Calculated properties

formula, symmetry, functional, result
hexagonal RuScSi, -, DFT-r2SCAN, plasma energy (a) 0.97 eV; plasma energy (c) 4.0 eV
monoclinic Ca2O7Ta2, "C2/m, #12", DFT-r2SCAN, highest polar longitudinal frequency 950 cm-1